Compound	Space group	Case	Method	Remark	Result
OH-terminated amorphous SiO₂ (4.1 OH nm⁻²)	-	C atom (in C5H15N2Si; bonded to 3 H and N; one of 4 alike) of the adsorbed product of the step O-H* + SiMe2(NMe2)2 → O-SiMe(NMe2)2* + CH4, coverage 0.69 per nm²	r²SCAN ΔSCF on r²SCAN+rVV10 geometries	not checked against measurements; one small patch, and a learned potential made the glass; the surface is metastable, as it has a lower form; the product may have lower forms	carbon 1s core-level shift (CLS) vs. the C atom with 3 H and one N as nearest neighbours in the free SiMe2(NMe2)2 molecule -0.05 eV; initial-state C 1s binding-energy shift vs. C bound to 3 H and N in gas-phase bis(dimethylamino)dimethylsilane 0.74 eV; final-state screening contribution to the C 1s core-level shift vs C bound to 3 H and one N in gaseous bis(dimethylamino)dimethylsilane -0.79 eV
Al₂O₃(0001) (α phase, clean surface)	-	C atom (in C2H5Zn; bonded to 3 H and C) of reacted ZnEt2 (split into C2H5Zn (on O) and C2H5 (on Al)), coverage 0.73 per nm²	HSE06 ΔSCF on r²SCAN+rVV10 geometries	not checked against measurements; other products may be lower	core-level C 1s binding-energy shift (relative to C bonded to 3 H and C in gaseous ZnEt2) 0.21 eV
(2×2) phase of fcc-site O on Ir(111) at 1/4 ML coverage	-	C atom (bonded to H, N and C; one of 2 alike) of intact adsorbed pyridine, coverage 0.98 per nm²	PBEsol ΔSCF on r²SCAN+rVV10 geometries	not checked against measurements; at best metastable, as a reacted form is lower	core-level C 1s binding-energy shift (relative to C bonded to H, N and C in gaseous pyridine, after adding the adsorbate-free surface's work function) -0.73 eV
Ru(0001), with a quarter layer of O in hcp hollows (2×2)	-	C atom (bonded to H, 2 C and Pt; one of 2 alike) of intact adsorbed Pt(MeCp)Me3, coverage 0.99 per nm²	r²SCAN ΔSCF on r²SCAN+rVV10 geometries	not checked against measurements; partly dissociated, with a bond stretched by over 18%	core-level C 1s binding-energy shift (relative to C bonded to H, 2 C and Pt in gaseous Pt(MeCp)Me3, 1.43, 1.43 and 2.33 Å from its heavy neighbours, after adding the adsorbate-free surface's work function) -0.74 eV; initial-state part of the C 1s shift (relative to C bonded to H, 2 C and Pt in gaseous Pt(MeCp)Me3, 1.43, 1.43 and 2.33 Å from its heavy neighbours, after adding the adsorbate-free surface's work function) 1.16 eV; final-state (screening) part of the C 1s shift (relative to C bonded to H, 2 C and Pt in gaseous Pt(MeCp)Me3, 1.43, 1.43 and 2.33 Å from its heavy neighbours, after adding the adsorbate-free surface's work function) -1.90 eV
hydroxylated monoclinic HfO2(-111), with 2.3 terminal OH and 2.3 bridging OH per nm²	-	C atom (in C12H15HfO; bonded to 3 H and C; one of 2 alike) of the adsorbed product of the step O-Hf(MeCp)2(OMe)* + H2O → O-Hf(MeCp)2(OH)* + MeOH (earlier: Hf(MeCp)2Me(OMe) binds at O-H and loses Me as CH4), coverage 0.76 per nm²	r²SCAN ΔSCF on r²SCAN+rVV10 geometries	not checked against measurements; the product may have lower forms	core-level C 1s binding-energy shift (relative to C bonded to 3 H and C in gaseous Hf(MeCp)2Me(OMe)) -0.11 eV; initial-state part of the C 1s shift (relative to C bonded to 3 H and C in gaseous Hf(MeCp)2Me(OMe)) 0.69 eV; final-state (screening) part of the C 1s shift (relative to C bonded to 3 H and C in gaseous Hf(MeCp)2Me(OMe)) -0.80 eV
clean Si(100)-p(2×2) with buckled dimers	-	C atom (in C2H6B; bonded to 3 H and B; one of 2 alike) of reacted BMe3 (split into C2H6B (on Si) and CH3 (on Si)), coverage 0.85 per nm²	HSE06 ΔSCF on r²SCAN+rVV10 geometries	not checked against measurements; other products may be lower	core-level C 1s binding-energy shift (relative to C bonded to 3 H and B in gaseous BMe3) -0.65 eV
0.5 ML O(3-fold hollow)/Mo(110)-(2×1)	-	C atom (in C6H18HfN3; bonded to 3 H and N; one of 6 alike) of reacted Hf(NMe2)4 (split into C6H18HfN3 (on Mo and O) and C2H6N (on Mo)), coverage 0.89 per nm²	PBEsol ΔSCF on r²SCAN+rVV10 geometries	not checked against measurements; other products may be lower	C 1s XPS chemical shift vs. C bonded to 3 H and N in tetrakis(dimethylamido)hafnium vapor with the work function of the adsorbate-free surface added -0.60 eV
4H-carborundum	No. 186	sulfur incorporated on the silicon sublattice (S_Si), 4H polytype, charge -2, on the Si site with 4 C at 1.88 to 1.89 Å, atom: C with 3 Si at 1.78 Å, 2.7 Å from the defect	HSE06 ΔSCF on r²SCAN geometries	such values missed their lab check	C 1s BE shift referenced to the same crystallographic site in the pristine host -2.64 eV; ΔE_B(C 1s) relative to the perfect-crystal C site average -2.67 eV